Simulation summary

(041) Mn2Fe3 surface (space group Cmme)
functional: DFT (r2SCAN)
workfunction: 3.89 eV

(041) NbV2C surface (space group Cmcm)
functional: DFT (r2SCAN)
workfunction: 3.87 eV